We ran PBE on Cd4YPO4 (No. 123) and found that its single-crystal elastic constant C33 is 134.7 GPa and its single-crystal elastic constant C44 is 29.47 GPa. We ran PBE+D3(BJ) on CdI2-type SnSe2 and found that its single-crystal elastic constant C33 is 31.18 GPa, its single-crystal elastic constant C44 is 10.86 GPa and its polycrystalline Poisson's ratio ν (Hill average) is 0.260. We ran PBEsol on Al2InN3 (No. 156) and found that its single-crystal elastic constant C33 is 380.4 GPa, its single-crystal elastic constant C44 is 68.88 GPa, its polycrystalline Poisson's ratio ν (Hill average) is 0.288, its empirical Vickers hardness estimate is 12.87 GPa, its vL (polycrystal) is 7.701 km s⁻¹ and its polycrystalline transverse sound velocity is 4.198 km s⁻¹. We ran PBEsol on Al3Ti3C5 (No. 194) and found that its single-crystal elastic constant C33 is 359.0 GPa, its single-crystal elastic constant C44 is 173.1 GPa, its polycrystalline Poisson's ratio ν (Hill average) is 0.206, its vL (polycrystal) is 10.12 km s⁻¹, its polycrystalline transverse sound velocity is 6.158 km s⁻¹ and its Debye temperature (elastic) is 924.7 K. When GaSc2YN4 (No. 139) is calculated with LDA, the single-crystal elastic constant C33 is 403.7 GPa, the single-crystal elastic constant C44 is 131.6 GPa, the polycrystalline Poisson's ratio ν (Hill average) is 0.244, the vL (polycrystal) is 8.248 km s⁻¹, the polycrystalline transverse sound velocity is 4.800 km s⁻¹ and the Debye temperature (elastic) is 704.1 K. When Sn2SeO3 (No. 166) is calculated with PBEsol, the single-crystal elastic constant C33 is 159.1 GPa, the single-crystal elastic constant C44 is 44.82 GPa, the polycrystalline Poisson's ratio ν (Hill average) is 0.264, the vL (polycrystal) is 4.758 km s⁻¹, the polycrystalline transverse sound velocity is 2.693 km s⁻¹ and the Debye temperature (elastic) is 346.6 K. When Janus SnSSe is calculated with optB88-vdW, the single-crystal elastic constant C33 is 30.42 GPa and the single-crystal elastic constant C44 is 10.17 GPa. We ran PBEsol on Zn3HgSe4 (No. 156) and found that its single-crystal elastic constant C33 is 115.6 GPa, its single-crystal elastic constant C44 is 19.35 GPa, its polycrystalline Poisson's ratio ν (Hill average) is 0.331, its vL (polycrystal) is 3.825 km s⁻¹, its polycrystalline transverse sound velocity is 1.924 km s⁻¹ and its Debye temperature (elastic) is 222.9 K. We ran rev-vdW-DF2 on MoSeTe (P-6m2) and found that its single-crystal elastic constant C33 is 49.47 GPa and its single-crystal elastic constant C44 is 18.73 GPa. We ran PBEsol on Ce2SnO6 (P-3m1) and found that its single-crystal elastic constant C33 is 246.9 GPa, its single-crystal elastic constant C44 is 101.6 GPa, its polycrystalline Poisson's ratio ν (Hill average) is 0.338, its vL (polycrystal) is 6.253 km s⁻¹, its polycrystalline transverse sound velocity is 3.090 km s⁻¹ and its Debye temperature (elastic) is 445.4 K. When InH2F (No. 123) is calculated with PBE, the single-crystal elastic constant C33 is 216.4 GPa, the single-crystal elastic constant C44 is 11.03 GPa, the polycrystalline Poisson's ratio ν (Hill average) is 0.287, the vL (polycrystal) is 4.966 km s⁻¹, the polycrystalline transverse sound velocity is 2.712 km s⁻¹ and the Debye temperature (elastic) is 360.0 K. When MgGeN2 (No. 160) is calculated with PBEsol, the single-crystal elastic constant C33 is 304.7 GPa and the single-crystal elastic constant C44 is 51.96 GPa.